DFT results

Q: What does PBEsol on r²SCAN geometries give for Ti migration by the interstitial mechanism in MoSi2 in I4/mmm (remark: not checked against measurements; may not be converged with the cell's size)?
A: The highest saddle-point energy along the Ti diffusion path relative to bulk Ti is 6.87 eV.